Computed values

Ni2AlSiGe2 (space group P1) was studied in HSE06 (remark: doubtful: it includes the strain energy of another functional's geometry), where its energy of formation equals -0.35 eV per atom. Within HSE06, distrontium copper trioxide (space group Immm) is found to have an energy of formation of -2.06 eV per atom. Within PBEsol, ordered Mg0.75Zn0.25S (space group P-43m) is found to have an energy of formation of -1.25 eV per atom. V2Ru3Ir3 (space group R-3m) (SL with (m, n) = (1, 1)) was studied in SOGGA, where its energy of formation equals -0.32 eV per atom. Within PBEsol, ordered AlSb0.5As0.5 (space group P-6m2) (SL with (m, n) = (1, 1)) is found to have an energy of formation of -0.10 eV per atom. Within RPA@PBEsol, FeRuAl2 (space group P4/mmm) (remark: doubtful: it includes the strain energy of another functional's geometry) is found to have an energy of formation of -0.46 eV per atom. Within r2SCAN, Nb2Cd3Ir3 (space group R-3m) (SL with (m, n) = (2, 2)) is found to have an energy of formation of -0.12 eV per atom. zeta-Nb4C3 was studied in PET-OMAD-S (machine-learned potential), where its energy of formation equals -0.62 eV per atom.